formula, space group, system, functional, remark, wavenumber of the lowest-lying optical phonon at the Brillouin zone centre (negative if imaginary) [1/cm]
Co2Sn3, No. 194, -, PET-OMat-S (machine-learned potential), -, 66.75
MnRh2Sc, No. 123, -, DFT (PBEsol), -, 122.5
Ba2Hf13O22, No. 64, -, PET-OMat-S (machine-learned potential), -, -47.35
C20H18F2N2O4, P-1, -, PET-OMat-S+D3(BJ) (machine-learned potential), -, 33.50
Ni4Ti, No. 166, -, PET-OMat-S (machine-learned potential), -, 67.07
Cd5Mg2STe6, No. 8, -, PET-OMAD-S (machine-learned potential), -, 21.55
AgAu2InSn2, P-4m2, -, SevenNet-0 (machine-learned potential), -, 19.93
Ge2MnO5, No. 2, -, MACE-MPA-0 (machine-learned potential), not the ground state, 74.34
tricalcium tellurate, No. 148, -, MACE-MPA-0 (machine-learned potential), -, 142.1
C7H8N4Te, No. 4, -, rVV10, -, 30.50
ordered Cd0.5Hg0.5S0.5Te0.5, No. 156, +0.5% (11-20) biaxial strain, DFT-LDA, -, 23.75
carbon dioxide-III, -, -, HSE06+D3, -, 58.90